Simulation summary

formula; space group; theory; result
tetragonal O10Sn3Sr4; I4/mmm; r²SCAN; "bulk-to-shear modulus ratio 1.69; compressional wave velocity 6.59 km/s; transverse wave speed cT 3.79 km/s; Debye-averaged speed of sound 4.21 km/s; Debye temp. 520 K; minimum lattice thermal conductivity κ_min 1.4 W/m-K"
triclinic La3RuSn; P-1; r²SCAN; "Drude plasma frequency 2.33 eV; root-mean-square Fermi velocity 2.86 ×10⁵ m/s; bulk resistivity × electron mean free path 28.1 ×10⁻¹⁶ Ω m²; smallest intraband plasma frequency 1.93 eV; maximum Drude plasma frequency 2.68 eV; product of resistivity and electron mean free path along the most favourable axis 21.7 ×10⁻¹⁶ Ω m²"